Calculated properties

Within r²SCAN, Cs2NiSb2 (P3121) is found to have a ρ of 3.92 g/cm3, a ΔE vs. competing phases of 191 meV/atom and a crystal binding energy relative to isolated atoms of 2.52 eV/atom. MnSc2Si2 (C2/m) was studied in r²SCAN, where its ρ equals 3.89 g/cm3, its ΔE vs. competing phases equals 1 meV/atom, its crystal binding energy relative to isolated atoms equals 4.88 eV/atom and its DOS at EF equals 0.31 per eV per atom. CsSiBS4 (I-4) was studied in r²SCAN, where its ρ equals 2.68 g/cm3, its ΔE vs. competing phases equals -4 meV/atom and its crystal binding energy relative to isolated atoms equals 4.30 eV/atom. Within r²SCAN, B2TaW3 (Fmm2) is found to have a ρ of 16.61 g/cm3, a ΔE vs. competing phases of 70 meV/atom, a crystal binding energy relative to isolated atoms of 7.74 eV/atom and a DOS at EF of 0.44 per eV per atom. BaCoO2 (P3121) was studied in r²SCAN, where its ρ equals 5.73 g/cm3, its ΔE vs. competing phases equals 13 meV/atom and its crystal binding energy relative to isolated atoms equals 5.12 eV/atom. LiMgP (Pnma) was studied in LAK, where its ρ equals 1.92 g/cm3 and its ΔE vs. competing phases equals 11 meV/atom. Cl3H3NP (Cm) was studied in r²SCAN, where its ρ equals 1.69 g/cm3, its ΔE vs. competing phases equals 125 meV/atom and its crystal binding energy relative to isolated atoms equals 2.96 eV/atom. Within PBE, OSn (Cmcm) is found to have a ρ of 5.62 g/cm3, a ΔE vs. competing phases of 154 meV/atom and a crystal binding energy relative to isolated atoms of 4.25 eV/atom. Experiment gives OSn (P4/nmm) a density of 6.45 g/cm³ (given as specific gravity). Experiment gives OSn (tetragonal, P4/nmm) a cohesive energy of 4.3188 eV per atom (0 K). BrLaO7Pb6 (Cmcm) was studied in r2SCAN+rVV10, where its ρ equals 8.37 g/cm3, its ΔE vs. competing phases equals -5 meV/atom and its crystal binding energy relative to isolated atoms equals 4.65 eV/atom. Ni2ReW (Pmmn) was studied in r²SCAN, where its ρ equals 15.85 g/cm3, its crystal binding energy relative to isolated atoms equals 6.21 eV/atom and its DOS at EF equals 0.81 per eV per atom. Within r2SCAN+D4, ClN3S4 (Cmcm) is found to have a ρ of 2.16 g/cm3 and a ΔE vs. competing phases of 405 meV/atom. Within r2SCAN+D4, B2H6 (C2/m) is found to have a ρ of 0.63 g/cm3. Measurements on B2H6 (phase not stated) find a density of 0.578 g/cm³ (90 K). cubic antiperovskite Ca3OSn was studied in PBE, where its ρ equals 3.72 g/cm3, its ΔE vs. competing phases equals -53 meV/atom, its crystal binding energy relative to isolated atoms equals 4.03 eV/atom and its DOS at EF equals 0.01 per eV per atom. Within r²SCAN, BBrO3Zn2 (R-3c) is found to have a ρ of 3.38 g/cm3, a ΔE vs. competing phases of 23 meV/atom and a crystal binding energy relative to isolated atoms of 4.57 eV/atom. Within r²SCAN, As3Au2Li7 (P-3m1) (spin polarisation off) is found to have a ρ of 5.82 g/cm3, a crystal binding energy relative to isolated atoms of 2.82 eV/atom and a DOS at EF of 0.021 per eV per atom. Within r²SCAN, F6NaRu (R-3) is found to have a ρ of 3.39 g/cm3, a ΔE vs. competing phases of -145 meV/atom and a crystal binding energy relative to isolated atoms of 3.91 eV/atom.